Simulation summary

Pb$_{2}$TiRuO$_{6}$ (I4/m) | SevenNet-l3i5 (machine-learned potential) | formation energy: -1.62 eV per atom
Co$_{3}$Ir (Pmm2) | SevenNet-0 (machine-learned potential) | formation energy: 0.04 eV per atom
AgMnRhO$_{4}$ (Imma) | PBE+U | formation energy: -1.29 eV per atom
zincblende InN | PET-OMat-S (machine-learned potential) | formation energy: 0.04 eV per atom [expt.: InN (wurtzite, P63mc): formation enthalpy = -4.6 kcal/mol (298 K)]